{"compound": "wurtzite GaN", "system": "defect pair of B at the Ga position and interstitial Be (B_Ga–Be_i), charge +1, spin 1/2, about Cs symmetry, nucleus: Ga with 4 N at 1.93 to 2.08 Å, 2.5 Å from the atom with the most spin, mean of 2 alike", "method": "r2SCAN on HSE06 geometries", "remark": "this charge is never the stable one; the isotropic part lacks core polarization; in a test radical the isotropic part was over 25% off the all-electron value", "isotropic hyperfine parameter a(⁶⁹Ga) [MHz]": -70.5, "⁶⁹Ga anisotropic hyperfine parameter b (A∥ = a + 2b) [MHz]": 9.58}